At the RPBE level, the (111) tetragonal VCo2Ni surface (space group P4/mmm) shows an adsorption energy of H by RPBE of -0.58 eV.
At the r2SCAN level, hexagonal ordered Mn5Sn1.5Ge1.5 (space group P-62m) shows a magnetic moment of 2.10 μB/atom.
At the HSE06 level, monoclinic Ca3(TeO3)2Br2 (space group C2/m) shows a calculated least direct gap of 4.67 eV.
At the r2SCAN level, monoclinic MgSn(AsO4)2 (space group C2/m) shows a formation energy of -1.76 eV/atom.
At the r2SCAN+rVV10 level, orthorhombic BiSnSe2Br (space group Pnma) shows a shear modulus of 11 GPa and a Young's modulus of 28 GPa.
According to r2SCANh, Bi3Ta12O32(AsO4) (space group Cm) has a calculated band gap with spin-orbit coupling of 4.10 eV, a density of 8.39 g/cm³ and an energy above competing phases of 30 meV/atom.
According to r2SCAN+rVV10, the (110) full-Heusler MgPd2Sb surface has a work function of 4.36 eV.
At the optB86b-vdW level, tetragonal LaBiO2I2 (space group P4mm) shows a magnetic moment of 0.00 μB/atom.
At the r2SCAN+rVV10 level, orthorhombic CdC2N4H8S2Br2 (space group Pnma) shows a volume of 13.2 Å³/atom.
At the r2SCAN level, Fe9Co7 (space group Pm-3m) shows a formation energy of -0.21 eV/atom.
According to r2SCAN+rVV10, the (211) tetragonal Cu2BeGeTe4 surface (space group I-42m) has a surface energy of 0.53 J/m2.
According to r2SCAN, garnet-type Na3Ga3Te2O12 has a bulk modulus of 114 GPa.
According to derived from a search for surface states (r2SCAN+rVV10), tetragonal AgAl3As2Te2 (space group P-4m2) has a share of the crystal's semilocal gap that the face keeps of 100 %.
At the PBEsol level, the (210) cubic TiRhSn surface (space group F-43m) shows a surface energy of 1.35 J/m2.
At the r2SCAN level, cementite-type Pd3Si shows a volume of 14.5 Å³/atom.
According to r2SCAN, monoclinic V5Ru6Ge (space group P2/m) has a formation energy of -0.36 eV/atom.
According to r2SCAN, the (102) tetragonal BaSm2FeTe5 surface (space group I4/mcm) (remark: on (102), C next to Fe, O to Ba, Fe and Sm) has an energy of CO2's fragments side by side in r2SCAN of -1.03 eV and a transition-state energy for splitting CO2 in r2SCAN of 0.84 eV.
At the derived from HSE06, and from the study of doping limits (r2SCAN, against HSE06's band edges) level, triclinic Ba4VN4 (space group P-1) shows a span between the two doping limits of 0.99 eV.
According to r2SCAN+rVV10, tetragonal CdSiN2 (space group I-42d) has a magnetic moment of 0.00 μB/atom.
According to r2SCAN+U, HfV3O9 (space group Cc) has a density of 4.44 g/cm³ and an energy above competing phases of 48 meV/atom.
According to r2SCAN, monoclinic Li3Fe2CrO6 (space group C2/m) has a volume of 8.9 Å³/atom.
According to r2SCAN, monoclinic NbB3 (space group C2/c) has an elongation of the equilibrium shape of 1.02, a flatness of the equilibrium shape of 1.67, a share of the equilibrium shape on its main form of face of 32 %, a mean surface energy of the equilibrium shape of 2.01 J/m², a formation energy of a 5 nm particle of -0.368 eV per atom and a sphericity of the equilibrium shape of 0.88.
According to derived from the study of a defect (r2SCAN, against HSE06's band edges), and from the study of self-trapping (r2SCAN, with the carrier's self-interaction removed), hydrogen at an interstitial site (H_i) in monoclinic Lu2O2(O2) (space group C2/m) has a cost of replacing a hole by a proton of -0.42 eV.
According to r2SCAN+U, triclinic Cu7V6O19 (space group P-1) has a largest atomic moment of 0.66 μB, a magnetisation of 0.00 T and a lead of parallel spins over the best other order of -4 meV per magnetic atom.